Computed values

We ran r2SCAN+rVV10 on rescaled PBEsol geometries on the solute In on the (111) surface of Cu (space group Fm-3m) (unreconstructed, with the A step (close-packed, with a square microfacet), on the vicinal (557) surface with terraces 12.4 Å wide, one In per 7.6 Å of step) (remark: not checked against measurements; sensitive to the k-mesh) and found that its energetic preference for the best step site over the best terrace site (positive for accumulation at steps) is 0.13 eV, its change in step line energy upon In segregation from the terrace to the step edge is -17 meV/Å, its log₁₀(θ_step/θ_terrace) for the most favorable step and terrace sites in the dilute Boltzmann limit at 25 °C is 2.2, its log₁₀(θ_step/θ_terrace) for the most favorable step and terrace sites in the dilute Boltzmann limit at 200 °C is 1.4 and its log₁₀(θ_step/θ_terrace) for the most favorable step and terrace sites in the dilute Boltzmann limit at 400 °C is 1.0.